Calculated properties

MgIr6Ga5 (Cmmm) | DFT-r2SCAN | crystallographic density D_x: 15.22 g/cm³ | energy relative to competing phases: -7 meV atom⁻¹ | cohesive energy per atom: 5.38 eV per atom | DOS(E_F): 0.12 per eV per atom
Pb2TeO5 (100) (C2/c) | r2SCAN+rVV10 | γ_surf: 0.51 J m-2
Nb4GaC2 (P6_3/mmc) | DFT-r2SCAN | modulus of elasticity in shear: 116 GPa | elastic modulus (E): 294 GPa
In8Ru(PF6)7F6 (P-1) | DFT-r2SCAN | V/N: 15.0 Å3/atom